KNaMg<sub>2</sub>Bi<sub>2</sub> [P4mm], neutral Mg antisite on the Na site (MgNa), supercell of 24 atoms
functional: r2SCAN
remark: doubtful
net spin moment of the cell: 0.111 μB
largest spin moment on one atom: 0.047 μB

wolframite-type ScNbO4 [P2/c], Na substituting for Sc, 1 in 4
functional: PBEsol
net spin moment of the cell: 2 μB
largest spin moment on one atom: 0.381 μB

MgZnGa<sub>2</sub>Al<sub>2</sub>O<sub>8</sub> [Imm2], neutral H interstitial (H<sub>i</sub>), supercell of 28 atoms
functional: LDA
net spin moment of the cell: 1 μB
largest spin moment on one atom: 0.283 μB

Cs<sub>4</sub>CdNi<sub>3</sub>F<sub>12</sub> [R-3m], Al substitutional on Ni (AlNi) (site 1 of 2), 1-in-6 replacement
functional: r2SCAN+rVV10
net spin moment of the cell: 9 μB
largest spin moment on one atom: 1.732 μB

Mg<sub>3</sub>Cd<sub>2</sub>HgS<sub>6</sub> [Cm], neutral Cd vacancy (VCd) (site 2 of 2), supercell of 36 atoms
functional: MN15-L
net spin moment of the cell: 2 μB
largest spin moment on one atom: 0.336 μB

KRhO<sub>2</sub> [R-3m], Pt substitutional on Rh (PtRh), 1-in-7 replacement
functional: PBEsol
net spin moment of the cell: 0.999 μB
largest spin moment on one atom: 0.441 μB

Mg<sub>3</sub>Cd<sub>3</sub>Se<sub>4</sub>Te<sub>2</sub> [P3m1], P substitutional on Se (PSe) (site 1 of 4), 1-in-16 replacement
functional: BLYP
remark: doubtful: the moment doesn't fit the electron count, so bands are partly filled on this k-mesh
net spin moment of the cell: 0.556 μB
largest spin moment on one atom: 0.038 μB

KMnCl<sub>3</sub> [I4/mcm], Br substitutional on Cl (BrCl) (2-fold site), 1-in-24 replacement
functional: mBEEF
net spin moment of the cell: 0.000 μB
largest spin moment on one atom: 4.543 μB